[HSE06 on r2SCAN geometries] low-density a-InGaZnO4 (ρ = 5.53 g/cm³), Ga atom (neighbours O at 1.83, 1.87 and 1.95 Å; nearest metal Ga at 2.76 Å; 1.83 Å from the defect) with the most spin in its sphere at an O vacancy (charge +1; the missing O was bonded to 3 In and 1 Ga; nearest metals Ga at 1.8 Å, In at 2.3 Å, In at 2.5 Å, In at 2.7 Å and Ga at 3.3 Å) (remark: not checked against measurements; a learned potential made the glass; this method's Ga and In couplings were 30 to 70% too small in two measured radicals; the isotropic part lacks core polarization; this form is never the stable one in HSE06): isotropic ⁶⁹Ga hyperfine coupling = 2908 MHz, principal ⁶⁹Ga hyperfine value (smallest in size) = 2828 MHz, principal ⁶⁹Ga hyperfine value (middle in size) = 2831 MHz, principal ⁶⁹Ga hyperfine value (largest in size) = 3065 MHz
[r²SCAN] non-crystalline In–Ga–Zn oxide with [In]:[Ga]:[Zn] = 1:4:1, Ga atom (neighbours O at 1.82, 1.82 and 1.91 Å; nearest metal Ga at 3.13 Å; 1.73 Å from the defect) with the most spin in its sphere at an O vacancy (charge +1; the missing O was bonded to 3 Ga; nearest metals Ga at 1.7 Å, Ga at 2.0 Å, Ga at 2.1 Å, Ga at 2.8 Å and Ga at 3.4 Å) (remark: not checked against measurements; a learned potential made the glass; this method's Ga and In couplings were 30 to 70% too small in two measured radicals; the isotropic part lacks core polarization; this form is never the stable one in HSE06): isotropic ⁶⁹Ga hyperfine coupling = 1987 MHz, principal ⁶⁹Ga hyperfine value (smallest in size) = 1913 MHz, principal ⁶⁹Ga hyperfine value (middle in size) = 1916 MHz, principal ⁶⁹Ga hyperfine value (largest in size) = 2132 MHz
[r²SCAN] Ga2O3 (amorphous), Ga atom (neighbours O at 1.88, 1.89, 1.95, 1.95 and 2.07 Å; nearest metal Ga at 2.84 Å; 4.44 Å from the defect) at an O vacancy holding one H (charge 0; as H on metal; the missing O was bonded to 3 Ga; nearest metals Ga at 1.9 Å, Ga at 2.0 Å, Ga at 3.0 Å, Ga at 3.0 Å and Ga at 3.0 Å) (remark: not checked against measurements; a learned potential made the glass; this method's Ga and In couplings were 30 to 70% too small in two measured radicals; the isotropic part lacks core polarization; this form is never the stable one in HSE06): isotropic ⁶⁹Ga hyperfine coupling = 99.0 MHz, principal ⁶⁹Ga hyperfine value (smallest in size) = 97.0 MHz, principal ⁶⁹Ga hyperfine value (middle in size) = 97.0 MHz, principal ⁶⁹Ga hyperfine value (largest in size) = 103 MHz
[HSE06 on r2SCAN geometries] amorphous In-Ga oxide (In:Ga = 1:5), Ga atom (neighbours O at 1.81, 1.82 and 1.84 Å; nearest metal Ga at 2.74 Å; 2.36 Å from the defect) with the most spin in its sphere at an O vacancy (charge +1; the missing O was bonded to 3 Ga; nearest metals Ga at 1.8 Å, Ga at 2.2 Å, Ga at 2.4 Å, Ga at 3.4 Å and Ga at 3.5 Å) (remark: not checked against measurements; a learned potential made the glass; this method's Ga and In couplings were 30 to 70% too small in two measured radicals; the isotropic part lacks core polarization; this form is never the stable one in HSE06): isotropic ⁶⁹Ga hyperfine coupling = 1134 MHz, principal ⁶⁹Ga hyperfine value (smallest in size) = 1061 MHz, principal ⁶⁹Ga hyperfine value (middle in size) = 1064 MHz, principal ⁶⁹Ga hyperfine value (largest in size) = 1276 MHz
[HSE06 on r2SCAN geometries] amorphous ternary oxide containing gallium and zinc in a mole ratio of 5 to 1, Ga atom (neighbours O at 1.84, 1.89, 1.95, 2.01 and 2.02 Å; nearest metal Ga at 2.81 Å; 4.15 Å from the defect) at an O vacancy (charge +1; the missing O was bonded to 2 Ga and 2 Zn; nearest metals Ga at 1.8 Å, Zn at 2.0 Å, Zn at 2.2 Å, Ga at 2.3 Å and Ga at 3.2 Å) (remark: not checked against measurements; a learned potential made the glass; this method's Ga and In couplings were 30 to 70% too small in two measured radicals; the isotropic part lacks core polarization; this form is never the stable one in HSE06): isotropic ⁶⁹Ga hyperfine coupling = 90.0 MHz, principal ⁶⁹Ga hyperfine value (smallest in size) = 87.0 MHz, principal ⁶⁹Ga hyperfine value (middle in size) = 87.0 MHz, principal ⁶⁹Ga hyperfine value (largest in size) = 98.0 MHz